Simulation summary

compound  symmetry  case  method  remark  isotropic component of the aluminum-27 hyperfine interaction [MHz]  ²⁷Al anisotropic hyperfine constant b (A∥ = a + 2b) [MHz]
alpha-Al2O3  -  Co_Al, charge +1, spin 1/2, about C3 symmetry, nucleus: Al with 6 O at 1.84 to 2.04 Å, 3.57 Å from the atom with the most spin, mean of 3 alike  DFT-HSE06  the isotropic part lacks core polarization  1.63  0.59
wurtzite AlN  P63mc  Si on Al's site next to Zn on Al's site, charge +1, spin 1/2, about C1 symmetry, nucleus: Al with 4 N at 1.86 to 1.92 Å, 1.9 Å from the atom with the most spin  r2SCAN on HSE06 geometries  the isotropic part lacks core polarization  -23.0  0.90